Simulation summary

Calculations on Y2CoAl8 (P4/mmm) with DFT-r2SCAN yield a density of 3.85 g/cm³, an energy above competing phases of 21 meV/atom, a cohesive energy of 4.24 eV/atom and a states at Fermi level of 0.29 per eV per atom.